First-principles data

| crystal | symmetry | case | theory | result |
|---|---|---|---|---|
| intermetallic VCo2Ga5 | P4_2/m, tetragonal | - | r2SCAN | net spin moment 0.00 μB/atom |
| intermetallic Mn2CuGa | P4/nmm, tetragonal | compare: mixture | PBEsol | V_0 (PBEsol) 12.03 A^3/atom; PBEsol formation energy -0.025 eV atom⁻¹; maximum atomic moment m_max at the PBEsol level 2.74 Bohr magnetons |
| intermetallic Ho3Au3Bi4 | I-43d, cubic | - | PBE | mass per unit volume 12.24 g/cm^3; formation energy with respect to competing phases 13 meV per atom |
| lithium iron oxide (Li5Fe3O8) | C2/m, monoclinic | - | r2SCAN+U | mass per unit volume 3.94 g/cm^3; formation energy with respect to competing phases 28 meV per atom |